DFT results

At the LAK on r²SCAN geometries level, an O atom (bonded to 2 In and 1 Ga; 3.71 Å from the defect) at interstitial H (charge -1; as a hydroxyl; nearest metals Zn at 2.5 Å, In at 2.5 Å, In at 2.7 Å, Zn at 2.7 Å and Zn at 2.8 Å) in a-InGaZnO4 obtained at a quenching rate of 270 K ps⁻¹ (remark: such values missed their lab check; a learned potential made the glass; the structure isn't a minimum in HSE06; it may ionize in a larger cell; metals trap two of the electrons, and in HSE06 such forms are almost never as stable as charge +1; includes a lasting rearrangement of the glass) shows a quadrupole coupling C_Q of ¹⁷O of 5.32 MHz.